Computed values

Formula  System  Functional  Remark  PKa at 25 °C
the aqueous equilibrium [In(NH3)3(H2O)3]³⁺ ⇌ [In(NH3)3(OH)(H2O)2]²⁺ + H⁺  -  PBE0-D3(BJ)/SMD//B3LYP-D4 with no outer waters and a literature proton hydration energy  the same calculation in ωB97M-V/SMD missed its lab check; the method's mean absolute error on like measurements is 4.1 log units  3.8
deprotonation of [Al(C5H7O2)(H2O)4]²⁺ in water to give [Al(C5H7O2)(OH)(H2O)3]⁺ and H⁺  ligand, in any protonation state: acetylacetonate  ωB97M-V/SMD//B3LYP-D4 with 12 explicit outer waters plus a DLPNO-CCSD(T) correction found without them  the same calculation in ωB97M-V/SMD missed its lab check; the method's mean absolute error on like measurements is 1.9 log units  7.9